DFT results

At the DFT-LDA level, orthorhombic NbWMoSi<sub>6</sub> [Fmm2, no. 42] (+1.6% (001) biaxial strain) shows an average DOS within approximately ±0.2 eV of the Fermi level of 0.298 states/eV per atom.